Computed values

At the B2GP-PLYP-D3(BJ)//ωB97X-D3(BJ) level, the dissociative attachment of a free electron to RuO(OH)2 (gas phase, products Ru(OH)2⁻ and O) (remark: not checked against measurements; a ground state's spin is unsure) shows a 0 K thermochemical threshold energy of 3.33 eV.
According to PBE0-D3(BJ)//ωB97X-D3(BJ), the gas-phase dissociative ionization e⁻ + AlMeBr → AlBr + CH3⁺ + 2 e⁻ (remark: not checked against measurements) has a 0 K thermochemical threshold energy of 11.57 eV.
According to ωB97M-V//ωB97X-D3(BJ), dissociative electron ionisation of an isolated SnH2Br2 molecule into SnHBr2⁺, atomic hydrogen and 2 outgoing electrons (remark: not checked against measurements) has a 0 K thermochemical threshold energy of 10.94 eV.
At the B2GP-PLYP-D3(BJ)//ωB97X-D3(BJ) level, the dissociation of an isolated BFI molecule into BF and I⁻ upon capture of a free electron (remark: not checked against measurements) shows a 0 K thermochemical threshold energy of -1.59 eV.
At the B2GP-PLYP-D3(BJ)//ωB97X-D3(BJ) level, the gas-phase dissociative ionization e⁻ + n-C4H10 → nBu⁺ (rearranged) + H + 2 e⁻ (parent molecule: butane) (remark: this method's mean absolute error is over its lab check's limit) shows a 0 K thermochemical threshold energy of 11.24 eV.
At the B2GP-PLYP-D3(BJ)//ωB97X-D3(BJ) level, the dissociative (e,2e) reaction of gas-phase CCl2I leading to neutral CCl2 and the I⁺ ion (remark: not checked against measurements) shows a 0 K thermochemical threshold energy of 11.97 eV.
At the ωB97M-V//ωB97X-D3(BJ) level, the gas-phase ion-pair formation e⁻ + B(vinyl) → B⁺ + C2H3⁻ + e⁻ (remark: not checked against measurements) shows a 0 K thermochemical threshold energy of 11.89 eV.
At the ωB97M-V//ωB97X-D3(BJ) level, the gas-phase dissociative ionization e⁻ + Rh(OMe)2 → Rh(OMe) + OCH3⁺ (rearranged) + 2 e⁻ (remark: not checked against measurements; unsure, as CCSD(T) disagrees) shows a 0 K thermochemical threshold energy of 10.07 eV.
At the r2SCAN-D4//ωB97X-D3(BJ) level, the dissociative (e,2e) reaction of gas-phase SnH2F2 leading to neutral SnH2F and the F⁺ ion (remark: not checked against measurements) shows a 0 K thermochemical threshold energy of 22.51 eV.
According to ωB97M-V//ωB97X-D3(BJ), the dissociative (e,2e) reaction of gas-phase ZrOI leading to neutral ZrI and the O⁺ ion (remark: not checked against measurements; a ground state's spin is unsure) has a 0 K thermochemical threshold energy of 21.57 eV.
According to ωB97M-V//ωB97X-D3(BJ), electron-impact ion-pair formation from gas-phase SnFCl giving SnF⁺ and Cl⁻ (remark: not checked against measurements) has a 0 K thermochemical threshold energy of 7.68 eV.
At the ωB97M-V//ωB97X-D3(BJ) level, the gas-phase ion-pair formation e⁻ + Se(OEt) → Se⁻ + OEt⁺ (rearranged) + e⁻ (remark: not checked against measurements) shows a 0 K thermochemical threshold energy of 6.63 eV.
At the ωB97M-V//ωB97X-D3(BJ) level, the gas-phase dissociative ionization e⁻ + ZnMeCl → ZnMe + Cl⁺ + 2 e⁻ (remark: not checked against measurements) shows a 0 K thermochemical threshold energy of 17.69 eV.
According to PBE0-D3(BJ)//ωB97X-D3(BJ), the gas-phase dissociative ionization e⁻ + GeCl2(OEt) → GeCl2 + OEt⁺ (rearranged) + 2 e⁻ (remark: not checked against measurements) has a 0 K thermochemical threshold energy of 8.02 eV.
According to r2SCAN-D4//ωB97X-D3(BJ), the gas-phase dissociative ionization e⁻ + SiH3(CH2tBu) → SiH2(CH2tBu)⁺ + H + 2 e⁻ (remark: not checked against measurements) has a 0 K thermochemical threshold energy of 10.56 eV.
At the r2SCAN-D4//ωB97X-D3(BJ) level, the gas-phase ion-pair formation e⁻ + Ta(NtBu)(NEt2) → Ta(NtBu)⁻ + NEt2⁺ (rearranged) + e⁻ (remark: not checked against measurements) shows a 0 K thermochemical threshold energy of 8.38 eV.